Simulation summary

We ran HSE06 on a (20-1) slab of NbZnO3F [C2/m] (top layer F, then Zn and 2 O, from the bulk band edges) and found that its ionisation energy is 8.36 eV.
We ran HSE06 on a (10-1) slab of barium silver scandium telluride (BaAgScTe3) [P21/m] (top layer Ba, then Te, from the bulk band edges) and found that its electron affinity (EA) is 2.01 eV.
We ran r2SCAN on a (210) slab of B20 GaPt (top layer GaPt, then GaPt and GaPt) and found that its outward relaxation of surface Pt atoms relative to the slab center is -0.18 Å and its outward relaxation of surface Ga atoms relative to the slab center is 0.03 Å.
We ran r²SCAN+rVV10 with HSE06 band edges on an As_i center in strontium magnesium arsenide (SrMg2As2) [P-3m1] (remark: further charges may be stable) and found that its unpaired electron number in the q = +3 state is 0.00, its unpaired electron number in the q = +2 state is 1, its unpaired electron number in the q = +1 state is 0.00, its unpaired electron number in the q = 0 state is 1 and its unpaired electron number in the q = -1 state is 0.00.
We ran r2SCAN on a (10-11) slab of gold niobium sulfide (AuNbS2) [P-6m2] (top layer a half-occupied layer of S, then Au) and found that its work function φ is 5.01 eV.
We ran HSE06 on a Si_i center in BaSiN2 [Cmce] (remark: further charges may be stable) and found that its donor level (1+/0) above E_v is 2.50 eV and its donor level (1+/0) below E_c is 1.62 eV.
When a V_O center in corundum-type Ga2O3 (under the most favorable growth conditions for the defect) is calculated with r²SCAN with HSE06 band edges (remark: further charges may be stable), the E_form (E_F at midgap) is 0.24 eV.
When a Sb_Ge center in MgGeP2 [I-42d] is calculated with r²SCAN with HSE06 band edges, the donor level (1+/0) above E_v is 1.64 eV, the donor level (1+/0) below E_c is 0.47 eV, the acceptor level (0/1-) above E_v is 1.84 eV and the acceptor level (0/1-) below E_c is 0.27 eV.